SnCsI2Br perovskite (P4/mmm), ordered, space group P4/mmm | DFT-PBEsol | average volume per atom 44 Å³/atom